First-principles data

beta-brass (CuZn), -1% biaxial strain in the (111) plane
functional: r²SCAN
resistivity times mean free path, ρλ (in the basal plane): 7.012 10⁻¹⁶ Ω m²
resistivity times mean free path, ρλ (along c): 7.079 10⁻¹⁶ Ω m²

delta-tungsten mononitride
functional: GGA-PBE
resistivity times mean free path, ρλ (in the basal plane): 5.479 10⁻¹⁶ Ω m²
resistivity times mean free path, ρλ (along c): 4.902 10⁻¹⁶ Ω m²